Formula	Symmetry	System	measured	Theory	Remark	Result
tetradymite-type Sb2SeTe2	R-3m, #166	-	a = 4.188, c = 29.937 Å (tetradymite type)	r²SCAN+D3(BJ)	-	lattice parameter a 4.194 Å; unit-cell parameter c 30.61 Å
Hf2N6Ti3V	Pm, #6	oxygen replacing nitrogen (O(N)) (next to 2 Hf, 2 Ti and 2 V), 1 of 12 replaced	-	DFT-PBEsol	doubtful: two programs disagree under PBEsol	DOS near E_F (about ±0.4 eV) 0.469 states/eV per atom; total magnetic moment per cell 0.228 μB; largest atomic spin magnetic moment 1.012 μB
Na2NiO2	Cmc2_1, #36	neutral nickel vacancy (V(Ni)), relative to the pure elements, supercell of 30 atoms	-	DFT-r2SCAN	-	formation energy 2.82 eV
CsAuF6	R-3m	(11-20) surface, 8.1 Å film	-	DFT-PBEsol	-	CBM depth below vacuum 6.35 eV